{"compound": "tetragonal AuCl", "space_group": "I41/amd", "method": "DFT-PBE", "remark": "without LO-TO splitting", "ω_max(Γ) [1/cm]": 325}
{"compound": "trigonal C2SiTi", "space_group": "P3m1", "method": "DFT-PBEsol", "unit-cell parameter a [Å]": 3.179, "unit cell dimension c [Å]": 10.57, "mass per unit volume [g/cm^3]": 3.588, "mean nearest-neighbour distance [Å]": 1.935, "shortest bond length from C to its first coordination sphere [Å]": 1.890, "longest C bond length in the first coordination shell [Å]": 2.073}
{"compound": "L10 PdPt", "system": "-1.5% biaxial strain in the (001) plane", "method": "MACE-MPA-0 (machine-learned potential)", "lowest zone-center optical phonon frequency (negative if imaginary) [1/cm]": 123.3}
{"compound": "HfZrTi2Se8", "space_group": "P2/m", "method": "PBE+D3(BJ)", "density of electronic states g(E) within roughly 0.4 eV on either side of the Fermi level [states/eV per atom]": 0.253}